DFT results

AFQMC predicts that ordered SrSe$_{0.5}$Te$_{0.5}$ (R$\bar{3}$m, No. 166) has a cohesive energy per atom of 4.250 eV per atom.
AFQMC gives wurtzite GaN a cohesive energy per atom of 4.608 eV per atom. Experiment gives GaN (P63mc) a cohesive energy of 204.7 kcal/mol (298 K).
AFQMC predicts that BaHOBr (P6$_3$mc, No. 186) has a cohesive energy per atom of 4.302 eV per atom.
AFQMC gives NaBeSb (P-6m2) a cohesive energy per atom of 2.759 eV per atom.
AFQMC predicts that BiTlS$_2$ (R3m, No. 160) has a cohesive energy per atom of 3.221 eV per atom.
AFQMC predicts that KO (C2/m) has a cohesive energy per atom of 2.941 eV per atom.
AFQMC gives cubic CaSiO$_3$ perovskite a cohesive energy per atom of 6.091 eV per atom.
AFQMC gives AlClBr$_2$ (P1, No. 1) a cohesive energy per atom of 3.443 eV per atom.
AFQMC predicts that ZnHOF (Cm, No. 8) has a cohesive energy per atom of 3.687 eV per atom.
AFQMC predicts that LiHS (Ama2, No. 40) has a cohesive energy per atom of 3.244 eV per atom.
AFQMC predicts that KAsF$_4$ (C2, No. 5) has a cohesive energy per atom of 3.731 eV per atom.
AFQMC gives Ca2NH (P-3m1) a cohesive energy per atom of 3.455 eV per atom.
AFQMC predicts that B3 CaO has a cohesive energy per atom of 5.224 eV per atom. Experiment gives CaO (cubic, Fm-3m) a cohesive energy of 5.5045 eV per atom (0 K).
AFQMC predicts that KHCl$_2$ (R$\bar{3}$m, No. 166) has a cohesive energy per atom of 2.865 eV per atom.
AFQMC predicts that wurtzite AlN (P63mc) has a cohesive energy per atom of 5.853 eV per atom. Experimentally, it has a cohesive energy of 5.8 eV per atom (wurtzite).
AFQMC gives SrO$_2$ (C2/c, No. 15) a cohesive energy per atom of 4.494 eV per atom.
AFQMC gives Ga$_2$STe$_2$ (Cm, No. 8) a cohesive energy per atom of 3.244 eV per atom.
AFQMC predicts that BeMgH$_2$F$_2$ (C2, No. 5) has a cohesive energy per atom of 3.744 eV per atom.
AFQMC gives CaBaSbH (P$\bar{6}$m2, No. 187) a cohesive energy per atom of 3.196 eV per atom.
AFQMC gives 2H-SiC (P6$_3$mc, No. 186) a cohesive energy per atom of 6.481 eV per atom. When SiC (phase not stated) is measured, the cohesive energy is 1230 kJ/mol, or 6.374 eV per atom (298 K, enthalpy of atomization at 25 C).
AFQMC gives Li$_3$ClI$_2$ (Imm2, No. 44) a cohesive energy per atom of 3.154 eV per atom.
AFQMC gives Ba$_2$H$_3$Cl (P$\bar{3}$m1, No. 164) a cohesive energy per atom of 3.263 eV per atom.
AFQMC predicts that H$_3$OCl (R3m, No. 160) has a cohesive energy per atom of 3.180 eV per atom.
AFQMC predicts that Si$_6$GeC$_5$ (P31m, No. 157) has a cohesive energy per atom of 5.919 eV per atom.